[PBEsol] hafnium niobium nitride Hf3NbN4 (C2/m), (010) plane strained biaxially by +2.4%: lattice parameter along the a axis = 10.70 Å, b lattice parameter = 3.104 Å, c-axis lattice parameter = 5.649 Å, density ρ = 12.32 g cm⁻³, mean nearest-neighbour (NN) spacing = 2.234 Å, minimum first-shell distance around N = 2.221 Å